[HSE06] Ca2PtNiO6 (R-3, no. 148): computed band gap = 1.1 eV
[BEEF-vdW] C2As2F12N2Te4 (P2_1/c, no. 14), at 4 GPa (remark: doubtful): hole mass (harmonic mean over directions) = 2.663 m_e
[PBEsol] Cs3VO2S2 (Imm2, no. 44): computed band gap = 2.2 eV
[vdW-DF3-opt2] TiCoSi (Pnma), -1% uniaxial strain along [100]: density of states within about 0.4 eV of the Fermi level = 0.766 states/eV per atom
[PBEsol] Ta7Nb (Pmmm, no. 47): density of states within about 0.2 eV of the Fermi level = 1.363 states/eV per atom
[r2SCAN] CrAl3 (I4/mmm, no. 139) (remark: not the ground state): magnetic moment = 0.6 μB/atom
[r2SCAN] Co5Pd3 (Pmm2, no. 25): magnetic moment = 1.3 μB/atom
[optB88-vdW] Ga5Al3N4P4 (R3m) (remark: doubtful: it includes the strain energy of another functional's geometry): formation energy = -0.5 eV/atom